Calculated properties

L10 NiFe (P4/mmm); DFT (PBEsol) (remark: without LO-TO splitting); highest optical phonon frequency at Γ: 300 1/cm
CHf4N (P2/c, No. 13); LAK (remark: doubtful: it includes the strain energy of another functional's geometry); formation enthalpy: -1.00 eV atom⁻¹